| crystal | space group | case | theory | result |
|---|---|---|---|---|
| InNbS2(11-20) | No. 187 | 6.6 Å film | hybrid DFT (HSE06) | calculated energy gap 0.00 eV |
| Sn2Al3ZnCa3 | No. 157 | Ge_Sn defect, 1 in 12 | hybrid DFT (HSE06) | ΔE_sub -0.12 eV |
| AuPd3Ca2 | No. 166 | Ca_Au^× defect, 24-atom cell, from the pure elements | PET-OMat-S (machine-learned potential) | E_form 1.41 eV |
| In3Al4AsSb6 | Cm | Ga substituting for Al (site 3 of 4), 1 in 12 | DFT (r2SCAN) | lattice parameter a 7.679 Å; b-axis length 4.432 Å; lattice constant c 25.50 Å; doped-site bond distance d_avg, averaged over the 4 nearest neighbours 2.682 Å; atomic volume change ΔΩ/Ω0 -0.148 % |